Calculated properties

With ωB97X-D3(BJ), we obtain for the post-reactive complex for PtCl2(CO)2 + AlH3 → PtHCl(CO)2 + AlH2Cl (ligand exchange, gas phase) (singlet state) a Pt-Cl distance (bond that the reaction breaks) of 3.40 Å, a Pt-Cl Mayer bond order (bond that the reaction breaks) of 0.05, a Al-H distance (bond that the reaction breaks) of 2.71 Å, a Al-H Mayer bond order (bond that the reaction breaks) of 0.05, a Pt-H distance (bond that the reaction forms) of 1.57 Å and a Pt-H Mayer bond order (bond that the reaction forms) of 0.81.
With ωB97X-D3(BJ), we obtain for the gas-phase ligand exchange Pt(MeCp)(CH3)3 + BCl3 → Pt(MeCp)(CH3)2Cl + BCl2CH3 a Pt-Cl distance (new bond in the first product) of 2.32 Å, a Pt-Cl Mayer bond order (new bond in the first product) of 0.79, a Hirshfeld charge on the Pt in the first product of 0.49 e, a B-C distance (new bond in the second product) of 1.56 Å, a B-C Mayer bond order (new bond in the second product) of 1.21 and a Hirshfeld charge on the B in the second product of 0.18 e.
With ωB97X-D3(BJ), we obtain for the complex between the products Pt(HCOO)Cl(CO)2 and HCl of the gas-phase PtCl2(CO)2 + HCOOH protolysis (singlet state) a Pt-Cl distance (bond that the reaction breaks) of 3.55 Å, a Pt-Cl Mayer bond order (bond that the reaction breaks) of 0.09, a H-O distance (bond that the reaction breaks) of 1.81 Å, a H-O Mayer bond order (bond that the reaction breaks) of 0.05, a Pt-O distance (bond that the reaction forms) of 2.01 Å and a Pt-O Mayer bond order (bond that the reaction forms) of 0.60.
With ωB97X-D3(BJ), we obtain for the protonolysis reaction Pt(CH3)2(CO)2(g) + HCl(g) → Pt(CH3)Cl(CO)2(g) + CH4(g) a Pt-Cl distance (new bond in the first product) of 2.30 Å, a Pt-Cl Mayer bond order (new bond in the first product) of 0.77, a Hirshfeld charge on the Pt in the first product of 0.30 e, a H-C distance (new bond in the second product) of 1.10 Å and a H-C Mayer bond order (new bond in the second product) of 1.00.
With ωB97X-D3(BJ), we obtain for the gas-phase protolysis Pt(CH3)3Cp + HCl → Pt(CH3)2CpCl + CH4 a Pt-Cl distance (new bond in the first product) of 2.31 Å, a Pt-Cl Mayer bond order (new bond in the first product) of 0.82, a Hirshfeld charge on the Pt in the first product of 0.49 e, a H-C distance (new bond in the second product) of 1.10 Å and a H-C Mayer bond order (new bond in the second product) of 1.00.
With ωB97X-D3(BJ), we obtain for the insertion PtCl2(CO)2(g) + SiF2(g) → Pt(SiClF2)Cl(CO)2(g) a Pt-Cl distance (reacting bond in the first reactant) of 2.28 Å, a Pt-Cl Mayer bond order (reacting bond in the first reactant) of 0.81 and a Hirshfeld charge on the Pt in the first reactant of 0.33 e.
With ωB97X-D3(BJ), we obtain for the protonolysis reaction PtCl2(CO)2(g) + CH3OH(g) → Pt(CH3O)Cl(CO)2(g) + HCl(g) a Pt-Cl distance (reacting bond in the first reactant) of 2.28 Å, a Pt-Cl Mayer bond order (reacting bond in the first reactant) of 0.81, a Hirshfeld charge on the Pt in the first reactant of 0.33 e, a H-O distance (reacting bond in the second reactant) of 0.96 Å and a H-O Mayer bond order (reacting bond in the second reactant) of 0.98.
With ωB97X-D3(BJ), we obtain for TS(PtCl2(CO)2 + SiH2Cl2 → Pt(SiHCl2)Cl(CO)2 + HCl, gas-phase silylation) (singlet PES, step 2/2) a Pt-Cl distance (bond that the reaction breaks) of 2.58 Å, a Pt-Cl Mayer bond order (bond that the reaction breaks) of 0.40, a H-Si distance (bond that the reaction breaks) of 2.86 Å, a H-Si Mayer bond order (bond that the reaction breaks) of 0.07, a Pt-Si distance (bond that the reaction forms) of 2.33 Å and a Pt-Si Mayer bond order (bond that the reaction forms) of 0.86.
With ωB97X-D3(BJ), we obtain for the transition state of the gas-phase ligand exchange PtCl2(CO)2 + Zn(C2H5)2 → Pt(C2H5)Cl(CO)2 + Zn(C2H5)Cl (singlet path) a Pt-Cl distance (breaking bond) of 2.44 Å, a Pt-Cl Mayer bond order (breaking bond) of 0.52, a Zn-C distance (breaking bond) of 2.11 Å, a Zn-C Mayer bond order (breaking bond) of 0.69, a Pt-C distance (forming bond) of 2.58 Å and a Pt-C Mayer bond order (forming bond) of 0.18.
With ωB97X-D3(BJ), we obtain for gaseous PtCl4 (name: platinum tetrachloride) a Pt-Cl distance (center to ligand) of 2.216 Å, a smallest Cl-Pt-Cl angle of 90 degrees and a largest Cl-Pt-Cl angle of 180 degrees.
Calculations on the reactant complex for gas-phase abstraction from PtCl2(CO)2 by SiCl3 to give PtCl(CO)2 and SiCl4 (doublet state) with ωB97X-D3(BJ) yield a Pt-Cl distance (bond that the reaction breaks) of 2.45 Å, a Pt-Cl Mayer bond order (bond that the reaction breaks) of 0.67, a Si-Cl distance (bond that the reaction forms) of 3.06 Å and a Si-Cl Mayer bond order (bond that the reaction forms) of 0.13.
Calculations on the transition structure for formation of PtHCl(CO)2 and SiCl(CH3)3 via gas-phase ligand exchange of PtCl2(CO)2 with SiH(CH3)3 (via the spin-singlet route) with ωB97X-D3(BJ) yield a Pt-Cl distance (breaking bond) of 2.71 Å, a Pt-Cl Mayer bond order (breaking bond) of 0.29, a Si-H distance (breaking bond) of 1.72 Å, a Si-H Mayer bond order (breaking bond) of 0.36, a Pt-H distance (forming bond) of 1.64 Å and a Pt-H Mayer bond order (forming bond) of 0.54.